TiNi2Zn (P4/mmm, no. 123) | r2SCAN+rVV10 | V/N 12.4 A^3/atom
Mn4CoPtNi4 (P4/m, no. 83), (001)-plane biaxial strain: +1% | HSE06 (remark: not the ground state) | density of states within about 0.2 eV of the Fermi energy 0.350 states/eV per atom | degree of spin polarisation around E_F -32.34 % | maximum local spin moment 3.919 μB
HfTaSnTe6 (P3m1, no. 156), ε_[1-100] = +3%, uniaxial | r2SCAN+D3(BJ) | average transverse strain -0.770 %
Ca2ZnNSb (P2_1/m, no. 11) | SevenNet-0 (machine-learned potential) | frequency of the lowest Γ-point optical mode (negative values denote imaginary frequencies) 32.64 cm^-1
WPO5 (C2/c, no. 15) | r2SCAN | E_f -2.24 eV/atom
MgPbP2 (I-42d, no. 122), ε_[001] = +2.4%, uniaxial | LDA | calculated bandgap energy 0.30 eV
NaCaSb (F-43m, no. 216) | MS2 | V/N 33.4 A^3/atom
InAlSe3 (Cmc2_1, no. 36) | rev-vdW-DF2 | m_h* (harmonic average over directions) 0.631 mₑ